Calculated properties

When SrPt3Tl2 [P6/mmm] is calculated with DFT-r2SCAN, the formation energy is -0.42 eV per atom.